First-principles data

cubic Mg$_3$P$_2$ (space group Pn$\bar{3}$m), (111) face, 10.4 Å film by PBEsol -> electron affinity 3.0 eV